Calculations on trigonal NaTlMoCl$_{6}$ in P$\bar{3}$1c with r²SCAN+U+rVV10 yield an n-type DOS effective mass of 4.9 m_0, a N$_{c}$ at room temperature of 2.7e+20 cm^-3, an energy offset of the next same-spin conduction band of 1.18 eV, a hole effective mass of 1.9 m_0, a valence band DOS mass of 2.9 m_0 and an effective valence band density of states (300 K) of 1.2e+20 cm^-3. With r2SCAN, we obtain for Ta4SiB in P4/mcc a number of 5d electrons per tantalum atom in filled states of 4.0, a centre of gravity of the occupied Ta 5d states with respect to the Fermi energy of -2.62 eV, a number of 3p electrons per silicon atom in filled states of 2.9, a centre of gravity of the occupied Si 3p states with respect to the Fermi energy of -4.41 eV, a number of 2p electrons per boron atom in filled states of 2.6 and a centre of gravity of the occupied B 2p states with respect to the Fermi energy of -3.69 eV. With r²SCAN+rVV10, we obtain for CsRbInCl3 in C2/m a volume per atom of 36.1 Å^3/atom. With r²SCAN+rVV10, we obtain for Cs2TiBr2F4 in I4/mmm an effective hole mass parallel to the ab plane of 4.0 m_0 and a hole effective mass along the c axis of 0.52 m_0. With r2SCAN, we obtain for monoclinic MgAg$_{2}$Ga$_{8}$ in C2/m an unscreened free-electron (Drude) plasma energy of 5.49 eV, a minimum unscreened ħω_p over polarizations of 4.69 eV, an energy of the lowest plasmon mode of 12.73 eV, a localised surface plasmon Q factor (−ε$_{1}$/ε$_{2}$) for 633 nm light of 0.69, a solar absorptance of an opaque sample of 25 % and a visible light transmittance of a 10 nm film of 16 %. With r2SCAN, we obtain for CaSc2Au4Al in R-3m a resistivity × MFP, worst axis of 22.8 ×10⁻¹⁶ Ω m². Calculations on tetragonal Rb$_{2}$PtI$_{4}$ in I4/mmm with r²SCAN+rVV10 yield a formation energy per atom of -1.03 eV/atom. Calculations on monoclinic Cd$_{2}$PtBr$_{8}$ in C2/m with r²SCAN+rVV10 yield a valence-band separation E$_{v1}$ − E$_{v2}$ of 0.00 eV. Calculations on trigonal Ba$_{3}$Fe$_{2}$AlO$_{9}$ in P$\bar{3}$m1 with r²SCAN+U yield a Ba 5d partial density of states at the Fermi level per eV per Ba atom of 0.030, a Fe 3d partial density of states at the Fermi level per eV per Fe atom of 0.13, an Al 3p partial density of states at the Fermi level per eV per Al atom of 0.020 and an O 2p partial density of states at the Fermi level per eV per O atom of 0.61. Calculations on orthorhombic CuAg$_{2}$Al$_{6}$ in Immm with r2SCAN yield a volume per atom of 17.5 Å^3/atom. With r²SCAN+rVV10, we obtain for triclinic C$_{12}$H$_{16}$N$_{2}$O$_{3}$ in P$\bar{1}$ an n-type DOS effective mass of 4.0 m_0, a N$_{c}$ at room temperature of 2e+20 cm^-3, an energy separation between the two lowest conduction bands of 0.00 eV, a hole effective mass of 5.0 m_0, a valence band DOS mass of 6.4 m_0 and an effective valence band density of states (300 K) of 4.1e+20 cm^-3. Calculations on tetragonal CaScTiIr$_{2}$ in I$\bar{4}$m2 with r2SCAN yield a distance between nearest iridium atoms of 2.57 Å, a Sc–Ir nearest-neighbor distance of 2.61 Å, a Ti–Ir nearest-neighbor distance of 2.61 Å and a Ca–Ir nearest-neighbor distance of 3.28 Å. Calculations on orthorhombic SrAu$_{3}$Zn$_{2}$ in Cmcm with r2SCAN yield a resistivity × MFP, worst axis of 31.9 ×10⁻¹⁶ Ω m². Calculations on CoMo2Sb2O10 in C2/c with r²SCAN+U yield a spin splitting between the valence band edges of 0.05 eV and a width of the fully spin-polarized energy window above the CBM of 0.18 eV. Calculations on Sc4Zn2InGa in R-3m with r2SCAN yield a bulk elastic modulus of 81 GPa. With r²SCAN+rVV10, we obtain for tetragonal In$_{15}$Bi$_{4}$Sb in P4/mmm an avg. Bader vol. (In) of 25.9 Å3, an avg. Bader vol. (Bi) of 32.1 Å3 and an avg. Bader vol. (Sb) of 31.5 Å3.